{"compound": "6R-TaS₂", "system": "F dopant on a S site (site 4 of 4), 1 in 16", "method": "HSE06+D3(BJ)", "energy of substitution [eV]": -1.2}
{"compound": "TaWS₃Se", "system": "neutral W vacancy in a sheet, 36-atom cell", "method": "DFT-r2SCAN", "remark": "doubtful", "work function Φ [eV]": 5.7}
{"compound": "Y7Ga3N2", "space_group": "P2/m", "system": "Al substituting for Ga (16-fold site), 1 in 6", "method": "SG4", "DOS near E_F (about ±0.4 eV) [states/eV per atom]": 0.468}
{"compound": "Y₅CuTe₄(110) surface", "space_group": "I4/m", "system": "13.4 Å film", "method": "DFT-PBEsol", "work function Φ [eV]": 3.5}
{"compound": "Y₃RhGa₃Sn₂(101̄0) surface", "space_group": "P6̄2m", "system": "12.4 Å film", "method": "DFT-r2SCAN", "surface energy per unit area [J/m²]": 0.9}
{"compound": "AgPSe(100) surface", "space_group": "Pnma", "system": "18.4 Å film", "method": "DFT (LDA)", "remark": "doubtful: it includes the strain energy of another functional's geometry", "surface energy per unit area [J/m²]": 0.3}
{"compound": "MgLaIr₂Ge₂(101̄0) surface", "space_group": "P3̄m1", "system": "11.2 Å film", "method": "PET-MAD-S 1.6 (machine-learned potential)", "surface energy per unit area [J/m²]": 1.8}
{"compound": "Sn₂PtSe₆", "space_group": "C2/m", "system": "Bi dopant on a Se site (next to 1 Pt and 2 Sn), 1 in 18", "method": "r2SCAN+rVV10", "calculated E_gap (HOMO-LUMO) [eV]": 0.000}
{"compound": "La₃NiIr₂Zn₃", "space_group": "P6̄2m", "method": "PET-OMat-S (machine-learned potential)", "Debye temperature from elastic constants [K]": 211.7}
{"compound": "BaMgCuAs2", "space_group": "I-4m2", "system": "(100) surface, 4.2 Å film", "method": "DFT-r2SCAN", "surface energy per unit area [J/m²]": 0.7}
{"compound": "Sc5Ag4Zn", "space_group": "P4/mmm", "method": "DFT-PBEsol", "DOS near E_F (about ±0.2 eV) [states/eV per atom]": 0.830}
{"compound": "Pt5Se6Te4", "space_group": "P-1", "system": "As substituting for Se (site 2 of 3), 1 in 12", "method": "rVV10", "DOS near E_F (about ±0.4 eV) [states/eV per atom]": 0.336}
{"compound": "NaAg3TiSe4", "space_group": "P-43m", "system": "Sb substituting for Se, 1 in 16", "method": "DFT-r2SCAN", "calculated largest eigenvalue gap in the neighborhood of the Fermi level [eV]": 1.260, "calculated E_gap (HOMO-LUMO) [eV]": 0.000}
{"compound": "ordered Rb₀.₅K₀.₅Au(110) surface", "space_group": "Amm2", "system": "10.0 Å film", "method": "DFT-HSE06", "calculated minimum direct band gap [eV]": 0.867}
{"compound": "FePt₂Ni(100) surface", "space_group": "I4̄m2", "system": "3.7 Å film", "method": "DFT-r2SCAN", "work function Φ [eV]": 5.0}
{"compound": "NaCrSe₂(112̄0) surface", "space_group": "R3m", "system": "5.6 Å film", "method": "DFT (LDA)", "magnetic moment per atom [Bohr magnetons per atom]": 0.8}